formula; space group; case; method; remark; result
baddeleyite-type hafnium oxide; -; Ni interstitial defect, charge -1, spin 1/2, about C1 symmetry, nucleus: Ni with 3 O at 1.94 to 2.14 Å and 5 Hf at 2.56 to 2.71 Å, part of the defect and with the most spin; HSE; "transition-metal guests' couplings missed their lab check; this charge is never the stable one; much of the isotropic part may be the PAW potential's error; the orbital term is left out, and may be large"; "principal ⁶¹Ni hyperfine value (smallest in size) 4.52 MHz; principal ⁶¹Ni hyperfine value (middle in size) -101 MHz; principal ⁶¹Ni hyperfine value (largest in size) -195 MHz; core-polarization part of the isotropic ⁶¹Ni hyperfine coupling 55.0 MHz"
gaseous Cr(OH); -; name: hydroxochromium; ωB97M-V//ωB97X-D3(BJ); -; "Cr 4s share of the extra electron's orbital in the relaxed anion 85 %; share of the extra electron's orbital in the relaxed anion that lies outside the free atoms' occupied shells 11 %; root-mean-square radius of the extra electron's orbital in the relaxed anion 2.7 Å"
the gas-phase reaction Fe(nacnac)3 → Fe(nacnac)2 + nacnac; -; nacnac: N,N'-dimethyl-2,4-pentanediiminato; a collision-limit estimate on r²SCAN-D4//PBE0-D3(BJ); "not checked against measurements; the functionals disagree widely; a ground state's spin is unsure"; "log10 of an upper bound on the high-pressure rate constant in s⁻¹ (200 °C) 6.3; log10 of an upper bound on the high-pressure rate constant in s⁻¹ (300 °C) 9.5; log10 of an upper bound on the high-pressure rate constant in s⁻¹ (400 °C) 11.8"
polar o-phase (Pca21) ZrO2 (001) film with 6 layers of metal ions and vacuum on both sides; -; bulk polarization along c, both surfaces with 3 H2O adsorbed apiece per 27 Å² cell, surface polarity assigned as cleaved; r²SCAN+rVV10; "not checked against measurements; the film left that phase as it relaxed, and what it became depends on the search"; "excess energy per surface area (mean of both faces, relative to the crystal and free H2O at 0 K) -0.523 J/m²; energy relative to the bulk monoclinic (P21/c) phase and free H2O at 0 K -110.4 meV per cation"
TiN (100), bare; -; "reaction [C6H6N]* + MoO2Cl2 → Cl* + [C6H6N]MoO2Cl at a full inhibitor layer of aniline (bound by aniline → C6H6N* + ½ H2; 4.5 per nm²), 1.78 nm² supercell, gas pressure 10 Pa"; transition-state theory on r²SCAN+rVV10; "not checked against measurements; from a constrained structure, not a true saddle; in the adsorbed product the ligand only bridges to the surface; its electronic state is in doubt; the top may be a constrained point on the way into the layer; with estimated vibrations"; "log10 of the net rate per site in s⁻¹, ignoring competing reactions (250 °C) -11.3; log10 of the net rate per site in s⁻¹, ignoring competing reactions (400 °C) -8.9; log10 of the net rate per site in s⁻¹, ignoring competing reactions (550 °C) -7.3"
La3Pd5Si; Imma, no. 74; after r2SCAN structural relaxation, unit cell with a < c < b; GGA-PBEsol; -; mean Fermi velocity 3.02 ×10⁵ m/s
GeAsSe; Pnna, no. 52; N on the Se site; r²SCAN+rVV10 with HSE06 band edges; this method missed its lab check on levels; "zero phonon line (electron capture at charge 0) 1.50 eV; relaxation energy (electron capture at charge 0) 0.28 eV; mean phonon energy (electron capture at charge 0) 30 meV; lower bound on the Huang Rhys factor (electron capture at charge 0) 9.4; classical barrier to nonradiative capture (electron capture at charge 0) 1.30 eV; emission width at 300 K (electron capture at charge 0) 0.30 eV"
dissociative ionization of gas-phase GaHI2 by electron impact to give GaHI⁺ + I + 2e⁻; -; -; r²SCAN-D4//ωB97X-D3(BJ); not checked against measurements; thermochemical threshold energy at 0 K 10.31 eV
CF3/Ir(111), clean surface; -; adsorbed without dissociation, 0.98/nm²; r²SCAN+rVV10; -; "deformation energy of the surface 0.12 eV; deformation energy of the adsorbate 0.30 eV; interaction energy of the deformed adsorbate and surface -2.87 eV; nonlocal dispersion term of the adsorption energy -0.28 eV; zero-point energy change on adsorption 0.03 eV; highest harmonic wavenumber of the adsorbate 1024 cm-1"
stack of SiO2 on Si0.75Ge0.25(001) strained to Si; -; interface #1; HSE; "one small model of the interface; the alloy is an ordered stand-in; this method missed its lab check"; "valence band offset (VBM of Si0.75Ge0.25 less that of amorphous SiO2) 3.75 eV; conduction band offset (CBM of amorphous SiO2 less that of Si0.75Ge0.25) 2.81 eV"
solid Zr(BH4)4; -; molecular crystal, space group P-43m, 1 formula unit per primitive cell; rev-vdW-DF2; the crystal has an imaginary mode; "mean Zr-B bond length 2.311 Å; shortest intermolecular H-H contact 2.48 Å; shortest intermolecular B-H contact 3.29 Å; shortest intermolecular B-B contact 4.11 Å"
amorphous In-Ga-Zn oxide (In:Ga:Zn = 1:3:2); -; "O atom (bonded to 2 Ga and 1 Zn; 2.63 Å from the defect) at an O vacancy (charge +2; the missing O was bonded to 2 In, 1 Ga and 1 Zn; nearest metals In at 2.1 Å, Ga at 2.2 Å, Zn at 2.5 Å, Zn at 3.6 Å and In at 3.6 Å)"; r²SCAN; "not checked against measurements; a learned potential made the glass; without the cell's charged background, about 0.2 eV higher per unit of positive charge; with the core hole its sign may differ"; "initial-state O 1s binding-energy shift (relative to its element's mean in the defect-free film) 0.10 eV; initial-state O 1s binding-energy shift (relative to the same atom without the defect) 0.42 eV"
gas-phase dissociative ionization e⁻ + SnCl2(PMe3) → SnCl(PMe3) + Cl⁺ + 2 e⁻; -; -; PBE0-D3(BJ)//ωB97X-D3(BJ); not checked against measurements; thermochemical threshold energy at 0 K 16.96 eV
alpha-quartz silica; P3221, no. 154; Te on the O site, net magnetization 2 μB (q = +2), 1 μB (q = +1), metastable geometry for q = +1; r²SCAN; "the carrier changes its orbital on the way; one vibration describes it poorly; such barriers missed their lab check, and real ones can be far lower"; classical capture barrier from the configuration-coordinate curves (hole capture at charge +1) 0.47 eV
dissociation of adsorbed CHOH into adsorbed HCO and H on Pt(111); -; -; r²SCAN+rVV10//rev-vdW-DF2; not checked against measurements; reaction energy (each species adsorbed separately) -0.11 eV
clean (001)-oriented C54 TiSi2 surface; -; "C atom (in C2H6N; bonded to 3 H and N; one of 2 alike) of reacted Ta(NMe2)5 (split into C8H24N4Ta (on Si and Ti) and C2H6N (on Ti)), adsorbed at an areal density of 0.64/nm²"; r²SCAN ΔSCF on r²SCAN+rVV10 geometries; "its lab check passed, but had no case like this; the thin slab distorts; the surface is metastable, as it has a lower form; other products may be lower"; core-level C 1s binding energy (from the Fermi level, calibrated to one measured line) 285.48 eV